Simulation summary

W₁₁B₄P₄ (No. 115)
functional: DFT-r2SCAN
density: 14.77 g/cm3
signed distance to the hull of all other phases (positive above): 164 meV per atom
cohesive energy (E_coh): 6.81 eV atom⁻¹
DOS(E_F): 0.40 per eV per atom

BeCN₂ (No. 8)
functional: r2SCAN+rVV10, quasi-harmonic to first order
direction-averaged linear expansion coefficient α_L(300 K) computed with the r2SCAN functional: 6.6 10⁻⁶/K
average linear thermal expansion coefficient from 300 to 1000 K calculated with r2SCAN: 8.9 10⁻⁶/K
average Grüneisen parameter at 300 K (r2SCAN): 0.84

cobalt beryllium silicide (Co₂BeSi) (No. 225)
functional: PBEsol, at 300 K with vibrations
atomic volume at 300 K with phonon contributions (PBEsol): 9.44 A^3/atom

lithium osmium tungsten oxide (LiOsWO₆) (No. 60)
functional: r2SCAN+rVV10
magnetization M: 0.00 μ_B/atom

CdZnGeS₄ (No. 82)
functional: DFT-HSE06
magnetization M: 0.00 μ_B/atom

thallium silver cadmium selenide (TlAgCdSe₂) (No. 10)
functional: r2SCAN with spin-orbit coupling
spin splitting at the top of the valence band with the r2SCAN meta-GGA: 0.000 meV
Rashba parameter at the VBM (r2SCAN): 0.00 eV Å
r2SCAN spin splitting at the conduction band minimum: 0.000 meV
CBM Rashba splitting parameter calculated with r²SCAN: 0.00 eV Å
valley splitting energy at the top of the valence band with the r2SCAN meta-GGA: 0.000 meV

intermetallic LiCa₂Cd₂Tl (No. 63)
functional: DFT-r2SCAN
calculated E_gap: 0.00 eV

SrAlSiH (No. 156)
functional: DFT-r2SCAN
density: 3.12 g/cm3
signed distance to the hull of all other phases (positive above): -54 meV per atom
cohesive energy (E_coh): 3.62 eV atom⁻¹

manganese iron phosphide (Mn₃Fe₄P) (No. 229)
functional: DFT-r2SCAN
magnetization M: 1.95 μ_B/atom

lithium indium selenide (LiInSe₂) (No. 166)
functional: DFT-HSE06
calculated E_gap: 1.61 eV
measured: LiInSe2 (Pna21): band gap = 2.85 eV

PbF2 (Fm-3m)
functional: DFT-HSE06
calculated direct band gap: 5.87 eV
density: 7.72 g/cm3
measured: band gap = 5.0 eV (cubic), density = 7.728 g/cm³ (cubic, single crystal)

RbAl₂PS₆ (No. 108)
functional: DFT-r2SCAN
magnetization M: 0.00 μ_B/atom

potassium scandium indium telluride (KSc₂InTe₄) (No. 12)
functional: HSEsol
magnetization M: 0.00 μ_B/atom

KCd3InO5 (P2/m)
functional: DFT-r2SCAN
density: 6.93 g/cm3
cohesive energy (E_coh): 3.52 eV atom⁻¹

lithium cadmium chloride (Li₂CdCl₄) (No. 11)
functional: r2SCAN+rVV10
average volume per atom: 21.7 A^3/atom

intermetallic SrGdBi (No. 139)
functional: r2SCAN+rVV10
modulus of elasticity in shear: 24 GPa
modulus of elasticity in tension: 61 GPa